First-principles data

one-shot HSE06 on r²SCAN+rVV10 orbitals and geometries gives an antipolar Pbca ZrO₂ (001) slab in vacuum (6 cation layers) (bare slab, lateral cell dimensions optimized, areas based on the original cut, indices in the 10.1 × 5.3 × 5.1 Å basis) (remark: not checked against measurements) an E_surf (mean of both faces) of 1.66 J/m2, an energy measured from that of the bulk P21/c monoclinic structure of 512.9 meV per cation and an energy of the parent bulk crystal relative to the bulk monoclinic (P21/c) phase of 54.5 meV per cation.
optB88-vdW//rev-vdW-DF2 gives a (101̄1)-oriented surface of intermetallic WAl₅ [P6₃22] (outer planes as cut: Al/Al/Al/Al at depths of 0.0/0.3/0.7/1.0 Å) (remark: not checked against measurements) an E_surf (at mid-range chemical potentials) of 1.37 J/m2.
r²SCAN on r²SCAN+rVV10 geometries gives a β-Ga₂O₃ film (C2/m phase, (100) orientation, free-standing, 6 cation layers) (indexed on a 12.2 × 3.0 × 5.8 Å cell, 2×1 cell, with 1 × (O added as a peroxide) on each face per 35 Å² cell) (remark: not checked against measurements) an E_surf (mean of both faces, relative to the crystal and free O2 at 0 K) of 1.21 J/m2, an energy relative to the bulk β (C2/m) phase and free O2 at 0 K of 222.6 meV per cation, an E_ads per O bound as peroxide (vs. bare film + O₂, negative if favorable) of 1.184 eV and an unsigned vacuum potential jump ΔV_vac between opposite faces of 0.01 eV.
r²SCAN+rVV10 gives a free-standing (110) film of 8 cation layers cut from polar orthorhombic (Pca21) Hf0.5Zr0.5O2 (polar axis c, Hf and Zr in alternate planes, with 2 × (O replaced by 2 F) on each face per 37 Å² cell) (remark: not checked against measurements) an E_surf (mean of both faces, relative to the crystal and free HF and H2O at 0 K) of -0.35 J/m2, an energy with respect to the bulk monoclinic (P21/c) phase and isolated HF and H₂O molecules at 0 K of -60.2 meV per cation, an energy of the parent bulk crystal relative to the bulk monoclinic (P21/c) phase of 39.3 meV per cation, a reaction energy ΔEr of the pristine film with HF, releasing H₂O, per O replaced by 2 F (negative if favourable) of -2.653 eV, an unsigned vacuum potential jump ΔV_vac between opposite faces of 0.00 eV and a ΔIP vs. bare film (bulk VBM reference, mean of both surfaces) of 3.49 eV.
rev-vdW-DF2 gives the (110) surface of TiSi2 [Fddd] (outer planes as cut: Ti2/Si2/Si2/Ti2 at depths of 0.0/0.7/1.4/2.1 Å, axes: 4.8 × 8.3 × 8.5 Å) (remark: not checked against measurements) an E_surf (at mid-range chemical potentials) of 2.77 J/m2, an E_surf (Si-poor limit) of 2.74 J/m2 and an E_surf (Si-rich limit) of 2.81 J/m2.
r²SCAN on r²SCAN+rVV10 geometries predicts that a nonpolar o-phase (Pbcn) HfO₂ (010) film with 4 layers of metal ions and vacuum on both sides (indices in the a, b, c = 4.9, 5.7, 5.2 Å setting, adsorbate-free) (remark: not checked against measurements) has an E_surf (mean of both faces) of 1.53 J/m2, an energy measured from that of the bulk P21/c monoclinic structure of 701.6 meV per cation, an energy of the parent bulk crystal relative to the bulk monoclinic (P21/c) phase of 92.7 meV per cation and an unsigned vacuum potential jump ΔV_vac between opposite faces of 0.00 eV.
RPBE on rescaled PBEsol geometries predicts that the (4 3 1̄) surface plane of intermetallic RuAl [Pm3̄m] (miscut from (110), without reconstruction) (remark: not checked against measurements) has an E_surf of 2.25 J/m2.
r²SCAN+rVV10 gives a freestanding (101̄0)-oriented α-Al₂O₃ (corundum structure, R3̄c) film 12 cation layers thick (hkl in the 4.8 × 4.8 × 13.0 Å cell setting, 6 HF/62 Å² adsorbed on each face) (remark: not checked against measurements) an E_surf (mean of both faces, relative to the crystal and free HF at 0 K) of -1.08 J/m2, an E_rel (refs. bulk R3̄c α phase and free HF, 0 K) of -173.1 meV per cation and a total-energy change on adsorption per HF added to the pristine slab (negative if stabilizing) of -2.396 eV.